Simulation summary

Crystal, Case, Functional, Remark, Result
O in place of one Ru atom in the top plane of the Ru(0001) surface, O relaxes off the site, rev-vdW-DF2, this method missed its lab check on pure metals, "reaction energy for substituting O for Ru, consuming H₂O(g) and releasing H₂(g) and Ru(s) 0.97 eV; impurity segregation energy, E(this site) − E(same site type 4.2 Å deep) -2.81 eV"
substitutional W impurity at a lattice site 1.8 Å beneath the (100) surface of Rh, -, RPBE on rescaled rev-vdW-DF2 geometries, the same calculation in rev-vdW-DF2 missed its lab check on pure metals, "E_sub (W replacing Rh, solid W and Rh as references) -1.37 eV; impurity segregation energy, E(this site) − E(same site type 3.7 Å deep) -0.52 eV"
"Sc_Si in TiSi₂(111) (C54 phase, Si termination, depth 3.1 Å)", indices refer to a cell with a < b < c, r2SCAN+rVV10 on rescaled rev-vdW-DF2 geometries, the same calculation in rev-vdW-DF2 missed its lab check on pure metals; the clean surface is partly reconstructed, "E_sub (Sc replacing Si, solid Sc and Si as references) 0.56 eV; impurity segregation energy, E(this site) − E(same site type 4.4 Å deep) -0.41 eV"
Si_Ta antisite 0.8 Å below the Si-terminated TaSi₂(10-12) surface, optimized geometry has Si off its nominal site, RPBE on rescaled rev-vdW-DF2 geometries, the same calculation in rev-vdW-DF2 missed its lab check on pure metals, "E_sub (Si replacing Ta, solid Si and Ta as references) 2.48 eV; impurity segregation energy, E(this site) − E(same site type 4.2 Å deep) -1.42 eV"
tetragonal MoSi₂(110) surface (Mo/Si-terminated) containing one Ni-on-Mo point defect 4.6 Å deep, -, RPBE on rescaled rev-vdW-DF2 geometries, the same calculation in rev-vdW-DF2 missed its lab check on pure metals, E_f(Ni_Mo) referenced to solid Mo and FM bulk Ni 2.08 eV
substitutional Cu impurity at a lattice site 1.8 Å beneath the (100) surface of Ir, -, r2SCAN+rVV10 on rescaled rev-vdW-DF2 geometries, "the same calculation in rev-vdW-DF2 missed its lab check on pure metals; the real surface reconstructs, unlike this one", "E_sub (Cu replacing Ir, solid Cu and Ir as references) 0.51 eV; impurity segregation energy, E(this site) − E(same site type 3.8 Å deep) 0.05 eV"
single Hf-for-Ni substitution 4.2 Å under the mixed Al–Ni termination of NiAl(110), -, RPBE on rescaled rev-vdW-DF2 geometries, the same calculation in rev-vdW-DF2 missed its lab check on pure metals, substitution energy of Hf for Ni relative to solid Hf and ferromagnetic bulk Ni 2.34 eV
substitutional Al impurity at a lattice site 4.6 Å beneath the (110) surface of Nb, -, BEEF-vdW on rescaled rev-vdW-DF2 geometries, the same calculation in rev-vdW-DF2 missed its lab check on pure metals, "E_sub (Al replacing Nb, solid Al and Nb as references) -0.70 eV"
substitutional Zn impurity at a lattice site 3.9 Å beneath the (100) surface of Pd, -, rev-vdW-DF2, this method missed its lab check on pure metals, "E_sub (Zn replacing Pd, solid Zn and Pd as references) -1.47 eV"
substitutional Mg at the Ni site 0.7 Å below the Si-terminated NiSi₂(111) surface, optimized geometry has Mg off its nominal site, r2SCAN+rVV10 on rescaled rev-vdW-DF2 geometries, the same calculation in rev-vdW-DF2 missed its lab check on pure metals, substitution energy of Mg for Ni relative to solid Mg and ferromagnetic bulk Ni 1.85 eV
Si-terminated NbSi₂(10-12) slab with P substituted at one Si site 0.4 Å below the surface, -, r2SCAN+rVV10 on rescaled rev-vdW-DF2 geometries, the same calculation in rev-vdW-DF2 missed its lab check on pure metals, "ΔE_sub (P from PH₃(g) − 3/2 H₂(g), Si to Si(s)) -1.11 eV; impurity segregation energy, E(this site) − E(same site type 4.1 Å deep) -0.71 eV"
O substituting for one Al atom at a depth of 2.2 Å in Al/Ir-terminated IrAl(110), optimized geometry has O off its nominal site, RPBE on rescaled rev-vdW-DF2 geometries, "the same calculation in rev-vdW-DF2 missed its lab check on pure metals; metastable, as the impurity lies over 1 eV lower away from the site", "reaction energy for substituting O for Al, consuming H₂O(g) and releasing H₂(g) and Al(s) 6.43 eV"
Al substituting for one Ni atom at a depth of 0.3 Å in Ni/Si-terminated NiSi(111), lattice parameters b < a < c, rev-vdW-DF2, this method missed its lab check on pure metals, "substitution energy of Al for Ni relative to solid Al and ferromagnetic bulk Ni 0.77 eV; impurity segregation energy, E(this site) − E(same site type 4.0 Å deep) -1.12 eV"
substitutional Pt at the Ti site 1.3 Å below the Al-terminated Al₃Ti(110) surface, -, rev-vdW-DF2, this method missed its lab check on pure metals, "E_sub (Pt replacing Ti, solid Pt and Ti as references) -0.24 eV; impurity segregation energy, E(this site) − E(same site type 4.0 Å deep) 0.12 eV"
N in place of one Si atom 1.4 Å below the Si-terminated MnP-type RhSi(011) surface, "axes b < a < c, N relaxes off the site", r2SCAN+rVV10 on rescaled rev-vdW-DF2 geometries, the same calculation in rev-vdW-DF2 missed its lab check on pure metals, "ΔE_sub (N from NH₃(g) − 3/2 H₂(g), Si to Si(s)) 4.09 eV; impurity segregation energy, E(this site) − E(same site type 4.2 Å deep) -0.73 eV"
Cl in place of one Si atom 4.2 Å below the Ru/Si-terminated CsCl-type RuSi(110) surface, -, RPBE on rescaled rev-vdW-DF2 geometries, the same calculation in rev-vdW-DF2 missed its lab check on pure metals, "E_sub (Cl from HCl(g) − ½H₂(g), Si to Si(s)) 5.42 eV"
Sc-terminated ScSi(010) slab with Br substituted at one Sc site 4.8 Å below the surface, "axes c < a < b, Br relaxes off the site", BEEF-vdW on rescaled rev-vdW-DF2 geometries, "the same calculation in rev-vdW-DF2 missed its lab check on pure metals; run without spin, though it may be magnetic; metastable, as a structure with a displaced host atom lies lower", "E_sub (Br from HBr(g) − ½H₂(g), Sc to Sc(s)) 3.85 eV"
Si substituting for one Al atom at a depth of 4.3 Å in Al/Rh-terminated RhAl(110), -, r2SCAN+rVV10 on rescaled rev-vdW-DF2 geometries, the same calculation in rev-vdW-DF2 missed its lab check on pure metals, "E_sub (Si replacing Al, solid Si and Al as references) 0.81 eV"
P substituting for one Al atom at a depth of 4.1 Å in Al/Co-terminated CoAl(110), -, r2SCAN+rVV10 on rescaled rev-vdW-DF2 geometries, the same calculation in rev-vdW-DF2 missed its lab check on pure metals; the slab may have a lower magnetic state, "ΔE_sub (P from PH₃(g) − 3/2 H₂(g), Al to Al(s)) 0.53 eV"
substitutional Sn impurity at a lattice site 2.1 Å beneath the (110) surface of Mo, -, BEEF-vdW on rescaled rev-vdW-DF2 geometries, the same calculation in rev-vdW-DF2 missed its lab check on pure metals, "substitutional defect formation energy with chemical potentials from solid α-Sn and solid Mo 0.92 eV; impurity segregation energy, E(this site) − E(same site type 4.4 Å deep) 0.24 eV"
substitutional Ge at the Zr site 1.1 Å below the Si-terminated ZrSi₂(021) surface, "axes c < a < b, Ge relaxes off the site", BEEF-vdW on rescaled rev-vdW-DF2 geometries, "the same calculation in rev-vdW-DF2 missed its lab check on pure metals; metastable, as a structure with a displaced host atom lies lower", "E_sub (Ge replacing Zr, solid Ge and Zr as references) 3.39 eV"
Ni in place of one Co atom in the top plane of the ferromagnetic Co(0001) surface, -, r2SCAN+rVV10 on rescaled rev-vdW-DF2 geometries, the same calculation in rev-vdW-DF2 missed its lab check on pure metals, "substitution energy (Ni taken from ferromagnetic solid Ni, Co returned to ferromagnetic solid Co) -0.11 eV; impurity segregation energy, E(this site) − E(same site type 4.0 Å deep) -0.08 eV"
W substituting for one Ti atom in the first layer of the Ti(0001) surface, -, r2SCAN+rVV10 on rescaled rev-vdW-DF2 geometries, "the same calculation in rev-vdW-DF2 missed its lab check on pure metals; magnetic, but relaxed without spin", "E_sub (W replacing Ti, solid W and Ti as references) 0.60 eV"
single Cu-for-Sc substitution 2.6 Å under the mixed Al–Sc termination of Al₃Sc(111), -, RPBE on rescaled rev-vdW-DF2 geometries, the same calculation in rev-vdW-DF2 missed its lab check on pure metals, "E_sub (Cu replacing Sc, solid Cu and Sc as references) 1.90 eV; impurity segregation energy, E(this site) − E(same site type 4.9 Å deep) -0.44 eV"
O in place of one Ti atom 2.2 Å below the TiN(100) surface, optimized geometry has O off its nominal site, RPBE on rescaled rev-vdW-DF2 geometries, "the same calculation in rev-vdW-DF2 missed its lab check on pure metals; run without spin, though it may be magnetic", "reaction energy for substituting O for Ti, consuming H₂O(g) and releasing H₂(g) and Ti(s) 5.17 eV"
Al_Ta antisite 4.0 Å below the Al-terminated Al₃Ta(110) surface, -, rev-vdW-DF2, this method missed its lab check on pure metals, "E_sub (Al replacing Ta, solid Al and Ta as references) 1.89 eV"
single In-for-Al substitution in the terminating Al plane of RuAl(100), -, RPBE on rescaled rev-vdW-DF2 geometries, the same calculation in rev-vdW-DF2 missed its lab check on pure metals, "ΔE_sub (In from InH₃(g) − 3/2 H₂(g), Al to Al(s)) -0.92 eV; impurity segregation energy, E(this site) − E(same site type 5.8 Å deep) -1.35 eV"
Ga substituting for one Al atom at a depth of 4.7 Å in Al-terminated θ-CuAl₂(001), -, rev-vdW-DF2, this method missed its lab check on pure metals, "ΔE_sub (Ga from GaH₃(g) − 3/2 H₂(g), Al to Al(s)) -1.30 eV"
Cu in place of one Si atom 0.6 Å below the Co/Si-terminated CoSi(100) surface, -, r2SCAN+rVV10 on rescaled rev-vdW-DF2 geometries, the same calculation in rev-vdW-DF2 missed its lab check on pure metals; the slab may have a lower magnetic state; the clean slab may be magnetic, "E_sub (Cu replacing Si, solid Cu and Si as references) 1.75 eV"
Si-terminated CoSi₂(111) slab with Al substituted at one Si site 4.5 Å below the surface, -, r2SCAN+rVV10 on rescaled rev-vdW-DF2 geometries, the same calculation in rev-vdW-DF2 missed its lab check on pure metals; the thin clean slab is slightly more stable with its upper planes slid, "E_sub (Al replacing Si, solid Al and Si as references) 0.26 eV; impurity segregation energy, E(this site) − E(same site type 6.1 Å deep) 0.01 eV"
Re on Ta's site in amorphous Ta2N, mean over sites, RPBE on r2SCAN geometries, not checked against measurements; a learned potential made the glass, E_sub (vs. bulk Re and bulk Ta) 1.31 eV
chlorine replacing one tantalum atom 3.7 Å below the nitrogen-terminated (10-11) face of ε-phase TaN, optimized geometry has Cl off its nominal site, BEEF-vdW on rescaled rev-vdW-DF2 geometries, "the same calculation in rev-vdW-DF2 missed its lab check on pure metals; metastable, as a structure with a displaced host atom lies over 1 eV lower", "E_sub (Cl from HCl(g) − ½H₂(g), Ta to Ta(s)) 7.24 eV"